When monoclinic Hf3Ni2Si4 (space group C2/m, monoclinic) is calculated with r2SCAN, the electronic density of states N(EF) with SO coupling is 0.32 per eV per atom and the cohesive energy including spin-orbit coupling is 5.88 eV per atom.